DFT results

RbLaTl2Br6 [#146]
functional: GGA-PBEsol
enthalpy of formation: -1.59 eV/atom

MgInBr$_{3}$ [No. 62]
functional: r²SCAN
enthalpy of formation: -1.44 eV/atom

Zr$_{3}$Pt$_{4}$As$_{4}$ [No. 121]
functional: HSE
enthalpy of formation: -1.03 eV/atom

InGa$_{3}$Al$_{2}$P$_{6}$ [No. 25]
functional: MACE-MPA-0+D3(BJ) (machine-learned potential)
enthalpy of formation: -0.42 eV/atom

Sn$_{2}$Si$_{7}$C [No. 160]
functional: HSE
remark: doubtful: it includes the strain energy of another functional's geometry
enthalpy of formation: 0.25 eV/atom

BaAu$_{2}$SiS$_{3}$Se [No. 1]
functional: r²SCAN
enthalpy of formation: -0.98 eV/atom

MgSnBi2 [#122]
functional: HSE
enthalpy of formation: -0.06 eV/atom

Sn$_{2}$SiGe$_{3}$Se$_{12}$ [No. 1]
functional: r²SCAN
enthalpy of formation: -0.33 eV/atom

Rb$_{2}$TaF$_{2}$Br$_{4}$ [No. 12]
functional: r2SCAN+D3(BJ)-ATM
remark: doubtful: it includes the strain energy of another functional's geometry
enthalpy of formation: -2.23 eV/atom

Hf$_{5}$ZrSi$_{3}$ [No. 38]
functional: GGA-PBEsol
enthalpy of formation: -0.74 eV/atom

NbPtAu [No. 63]
functional: r²SCAN
enthalpy of formation: -0.47 eV/atom

Bi$_{2}$S$_{2}$Te [No. 166]
functional: r2SCAN+D3(BJ)
enthalpy of formation: -0.35 eV/atom

NiCuS$_{4}$ [No. 15], two-dimensional (2D) nanosheet, layer number N = 1
functional: r2SCAN+rVV10
enthalpy of formation: -0.17 eV/atom

Ti$_{6}$PtTe$_{2}$ [No. 189]
functional: PET-MAD-S 1.6 (machine-learned potential)
enthalpy of formation: -0.63 eV/atom

Ti$_{2}$Rh$_{2}$ZnCu [No. 12]
functional: GGA-PBEsol
enthalpy of formation: -0.50 eV/atom

Ir$_{3}$Sn$_{4}$ [No. 166]
functional: rev-vdW-DF2
remark: doubtful: it includes the strain energy of another functional's geometry
enthalpy of formation: 0.01 eV/atom